monoclinic ZrO2 (P21/c), Ga on Zr's site, charge 0, spin 1/2, about C1 symmetry, nucleus: O with 3 Zr at 2.05 to 2.20 Å, 2.73 Å from the atom with the most spin; HSE06 (remark: a lower, rearranged state exists); ¹⁷O isotropic hyperfine coupling constant -10.1 MHz; ¹⁷O anisotropic HFCC A_aniso (A∥ = A_iso + 2A_aniso) -8.19 MHz; net unpaired spin inside the atomic Voronoi polyhedron 0.046 electrons; l = 0 projected spin population in the atom's PAW sphere 0.002 electrons; spin-up minus spin-down p occupation in the atom's PAW sphere 0.042 electrons
o-HfO2 (Pca21), F-La pair (F(O)–La(Hf)), charge +1, spin 1/2, on the O site with 3 Hf at a mean 2.10 Å, about C1 symmetry, nucleus: O with 1 O at 2.07 Å and 4 Hf at 2.19 to 2.33 Å, 2.07 Å from the atom with the most spin; HSE06 (remark: a lower, rearranged state exists; the electron may be partly the host's own); ¹⁷O isotropic hyperfine coupling constant -72.1 MHz; ¹⁷O anisotropic HFCC A_aniso (A∥ = A_iso + 2A_aniso) -66.2 MHz; oxygen-17 quadrupole coupling constant (QCC) -6.43 MHz; nuclear quadrupole coupling asymmetry η 0.26; net unpaired spin inside the atomic Voronoi polyhedron 0.402 electrons; l = 0 projected spin population in the atom's PAW sphere 0.011 electrons
alpha-Al2O3 (R-3c), substitutional Re impurity at the Al site (Re(Al)), charge +2, spin 1, about C1 symmetry, nucleus: O with 3 Al at 1.91 to 2.10 Å and 1 Re at 1.99 Å, 1.99 Å from the atom with the most spin; r²SCAN on HSE06 geometries (remark: in a test radical the isotropic part was over 25% off the all-electron value); ¹⁷O isotropic hyperfine coupling constant -4.64 MHz; ¹⁷O anisotropic HFCC A_aniso (A∥ = A_iso + 2A_aniso) -3.54 MHz
HfZrO4 (Pc), Ta-vacancy pair (Ta(Hf)–V(O)), polar orthorhombic phase, Hf and Zr in alternate (001) planes, charge 0, spin 1/2, on the O site with 2 Hf and 2 Zr at a mean 2.19 Å, about C1 symmetry, nucleus: O with 2 Zr at 2.02 to 2.18 Å and 1 Hf at 2.08 Å, 3.5 Å from the atom with the most spin; PBEsol on HSE06 geometries; ¹⁷O isotropic hyperfine coupling constant -11.3 MHz; ¹⁷O anisotropic HFCC A_aniso (A∥ = A_iso + 2A_aniso) -2.54 MHz; oxygen-17 quadrupole coupling constant (QCC) 1.43 MHz; net unpaired spin inside the atomic Voronoi polyhedron 0.036 electrons
monoclinic Ga2O3, substitutional Sr impurity at the Ga site (Sr(Ga)), charge +2, spin 3/2, on the Ga site with 6 O at a mean 2.00 Å, about Cs symmetry, nucleus: O with 3 Ga at 1.87 to 2.09 Å, 2.33 Å from the atom with the most spin, mean of 2 alike; PBEsol on HSE06 geometries (remark: a lower, rearranged state exists; a state with opposed spins is lower; the ground state is unsure); ¹⁷O isotropic hyperfine coupling constant -17.1 MHz; ¹⁷O anisotropic HFCC A_aniso (A∥ = A_iso + 2A_aniso) -18.9 MHz; oxygen-17 quadrupole coupling constant (QCC) -3.24 MHz; net unpaired spin inside the atomic Voronoi polyhedron 0.366 electrons
alpha-quartz SiO2 (P3221), N on O's site next to Zr on Si's site, charge +2, spin 1/2, about C1 symmetry, nucleus: O with 1 Si at 1.63 Å and 1 Zr at 1.91 Å, 2.76 Å from the atom with the most spin; HSE06; ¹⁷O isotropic hyperfine coupling constant -4.87 MHz; ¹⁷O anisotropic HFCC A_aniso (A∥ = A_iso + 2A_aniso) -3.16 MHz; oxygen-17 quadrupole coupling constant (QCC) -2.89 MHz; nuclear quadrupole coupling asymmetry η 0.59; net unpaired spin inside the atomic Voronoi polyhedron 0.020 electrons; l = 0 projected spin population in the atom's PAW sphere 0.001 electrons
MgO (Fm-3m), substitutional Ga impurity at the Mg site (Ga(Mg)), charge 0, spin 1/2, about Oh symmetry, nucleus: O with 5 Mg at 2.06 to 2.11 Å and 1 Ga at 2.19 Å, 2.19 Å from the atom with the most spin, mean of 6 alike; PBEsol on HSE06 geometries (remark: this charge is never the stable one); ¹⁷O isotropic hyperfine coupling constant -109 MHz; ¹⁷O anisotropic HFCC A_aniso (A∥ = A_iso + 2A_aniso) -9.20 MHz; oxygen-17 quadrupole coupling constant (QCC) -1.47 MHz; net unpaired spin inside the atomic Voronoi polyhedron 0.070 electrons